First-principles data

According to DD-PBE0 on HSE06 geometries, Li on Al's site next to Sc on Al's site in wurtzite AlN (P63mc) (charge +1, spin 3/2, about Cs symmetry, nucleus: N with 3 Al at 1.89 to 1.92 Å and 1 Li at 2.07 Å, 3.53 Å from the atom with the most spin, mean of 2 alike) has an isotropic ¹⁴N hfcc of 6.17 MHz, a ¹⁴N anisotropic hyperfine constant b (A∥ = a + 2b) of 11.2 MHz, a ¹⁴N quadrupole coupling constant e²qQ/h of 5.33 MHz and a site spin magnetisation (Voronoi-cell integration) of 0.715 electrons. According to r2SCAN on HSE06 geometries, a defect pair of nitrogen on the boron site and a boron monovacancy in h-BN (at the measured lattice, charge -2, spin 1/2, about C1 symmetry, nucleus: N with 1 N at 1.42 Å and 2 B at 1.46 to 1.52 Å, 1.42 Å from the atom with the most spin) (remark: in a test radical the isotropic part was over 25% off the all-electron value) has an isotropic ¹⁴N hfcc of -2.89 MHz and a ¹⁴N anisotropic hyperfine constant b (A∥ = a + 2b) of 2.04 MHz. At the r2SCAN on HSE06 geometries level, a defect pair of a scandium atom occupying a gallium lattice site and a nitrogen monovacancy in GaN (charge +2, spin 1/2, about Cs symmetry, nucleus: N with 4 Ga at 1.90 to 1.98 Å, 3.73 Å from the atom with the most spin, mean of 4 alike) (remark: in a test radical the isotropic part was over 25% off the all-electron value) shows an isotropic ¹⁴N hfcc of 7.02 MHz and a ¹⁴N anisotropic hyperfine constant b (A∥ = a + 2b) of 1.91 MHz.